We ran GGA-PBE on ZnSiCl<sub>6</sub> [P-3] and found that its energy relative to the ordered R-3 structure is -44.43 meV per atom.
When InGaO<sub>3</sub> [R32] (R3 ordered phase, 75% dissimilar pairs) is calculated with GGA-PBE, the energy relative to the ordered R-3 structure is 18.91 meV per atom.